Ca₂Ni₃ZnSi₄ [C222, No. 21], Pt substituting for Ni (4-fold site), 1 out of 9 / mTASK / DOS near E_F (about ±0.4 eV): 0.369 states/eV per atom
Cr₂Hf₂C₃ [R3m, No. 160] / PBEsol+DMFT / maximum dynamically screened moment of a d shell in the paramagnetic state: 0.329 Bohr magnetons / largest unscreened (instantaneous) d-shell local moment: 1.966 Bohr magnetons
Cs₂Ag₂ZrS₃Se [P1, No. 1], neutral Zr on the Ag site (site 2 of 2), calculated in a cell of 36 atoms / DD-PBE0 / computed widest band gap in the vicinity of the Fermi level: 1.579 eV / computed HOMO-LUMO energy gap ΔE_HL: 1.489 eV / total spin magnetic moment of the cell: 1 Bohr magnetons / maximum spin magnetic moment on a single atom: 0.203 Bohr magnetons
AgCuIn₄ [Fmmm, No. 69] / GAM / DOS near E_F (about ±0.4 eV): 0.357 states/eV per atom
SrCF [C2/m, No. 12] / LDA / Voigt–Reuss–Hill shear modulus: 24.29 GPa / E_VRH: 64.92 GPa / isotropic Poisson ratio (VRH): 0.336 / polycrystalline longitudinal sound velocity: 4.998 km s⁻¹ / v_t (polycrystal): 2.482 km s⁻¹
InSn(110) slab [I4₁/amd, No. 141], slab thickness = 6.9 Å / BEEF-vdW / work function Φ: 4.2 eV
Mg₄Au₂In(10-11) slab [R-3m, No. 166], slab thickness = 7.9 Å / r²SCAN+SOC (remark: doubtful: it includes the strain energy of another functional's geometry) / specific surface energy: 0.8 J/m²
Mg₂HgZn₂Se₅ [I-4m2, No. 119] / HSEsol / computed VBM–CBM gap: 1.8 eV
MgZn2P2 [P-3m1] / HISS / computed VBM–CBM gap: 1.5 eV
SrMgAlSn₂ [I-4m2, No. 119], Sb substituting for Sn, 1 out of 10 / rev-vdW-DF2 / DOS near E_F (about ±0.4 eV): 0.351 states/eV per atom
InSnI₃(11-20) slab [R-3, No. 148], slab thickness = 8.0 Å / GGA-PBEsol / EA: 3.7 eV
Li₂CuAgO₄ [Pmm2, No. 25] / HISS (remark: doubtful: it includes the strain energy of another functional's geometry) / mixing enthalpy with respect to Pmmm Cu₃AgO₄ and Pmmm Li₃AgO₄: -18.91 meV/atom
RuRh4Al5 [P4/mmm], (101) surface, 8.7 Å film / r²SCAN / specific surface energy: 2.9 J/m²
In₃Ga₃Al₂N₈ [C222, No. 21], B substituting for Al, dopant: B, 12.5% / TM / computed widest band gap in the vicinity of the Fermi level: 1.050 eV / computed HOMO-LUMO energy gap ΔE_HL: 1.050 eV
Hf2ZrCoCu2Al3 [Amm2], (110) surface, 7.5 Å film / SOGGA / work function Φ: 3.9 eV
Hf₃TiS₂Se₆ [P3m1, No. 156], As substituting for Se (site 4 of 6), 1 out of 18 / optB88-vdW / computed HOMO-LUMO energy gap ΔE_HL: 0.000 eV
Ba₂HgAsBi(100) slab [Cmc2₁, No. 36], slab thickness = 7.2 Å / HSE / computed E_g^dir: 1.156 eV
Cs₃Cl₂Br [P-3m1, No. 164], Se substituting for Br, 1 out of 4 / GGA-PBEsol / total spin magnetic moment of the cell: 1 Bohr magnetons / maximum spin magnetic moment on a single atom: 0.839 Bohr magnetons
CdHgS2 [P-4m2], (100) surface, 18.6 Å film / r²SCAN / specific surface energy: 0.4 J/m²
Fe₂Pd₅(001) slab [C2/c, No. 15], slab thickness = 7.0 Å / GGA-PBEsol (remark: doubtful: the result may have an error that comes from the set-up or the analysis) / maximum spin magnetic moment on a single atom: 3.283 Bohr magnetons
Hf₃S₄Te₂ [P3m1, No. 156], neutral Hf-site vacancy (site 3 of 3), calculated in a cell of 36 atoms / HSE06+D3(BJ) (remark: doubtful: the cell, or its vacuum, may be too small for this result) / DOS near E_F (about ±0.4 eV): 0.113 states/eV per atom
Ba₂RhNi(11-20) slab [R3m, No. 160], slab thickness = 8.5 Å / GGA-PBEsol / specific surface energy: 0.7 J/m²
Cr₃HfTi₂N₆ [P3m1, No. 156] / r²SCAN / lattice constant a: 3.033 angstrom / c-axis length: 14.47 angstrom
NaYSSe(11-20) slab [R3m, No. 160], slab thickness = 8.0 Å / LDA / computed E_g^dir: 2.161 eV
A15 V₃Sn, Pd substituting for Sn, 1 out of 8 / GGA-PBEsol / substitutional energy: 0.1 eV
Cu2CdSiSe3Te [Cm] / GGA-PBEsol / compression modulus: 66 GPa
zinc metatitanate(110) slab [Cmc2₁, No. 36], slab thickness = 11.8 Å / LDA / ionization energy: 7.3 eV
Sc₄Ru₃Co [I4/mmm, No. 139], neutral Sc-site vacancy, 32-atom simulation cell, with respect to the elemental phases / MACE-MPA-0 (machine-learned potential) / E_form: 4.4 eV
V₃Ga₂N [P4₁32, No. 213] / r²SCAN-L / DOS near E_F (about ±0.4 eV): 0.625 states/eV per atom
Na₂ScCrSe₄ [P2/m, No. 10] / r²SCAN / maximum spin magnetic moment on a single atom: 3.090 Bohr magnetons
YInAl₂N₄ [I-4, No. 82], neutral O in an interstitial position, 40-atom simulation cell, with respect to the elemental phases / MACE-MPA-0 (machine-learned potential) / E_form: -0.3 eV
PtNiSb₄(110) slab [P2/m, No. 10], slab thickness = 9.5 Å / r²SCAN+rVV10 / specific surface energy: 0.9 J/m²